First-principles data

crystal & space group & case & theory & remark & net spin magnetization summed over all Al sites [electrons] & net spin magnetization summed over all Ir sites [electrons] & net spin magnetization summed over all O sites [electrons] \\
\hline
α-Al2O3 & R-3c & interstitial Ir, charge -2, spin 1/2, about C1 symmetry & hybrid DFT (HSE06) & a lower, rearranged state exists & 0.03 & 0.66 & 0.30 \\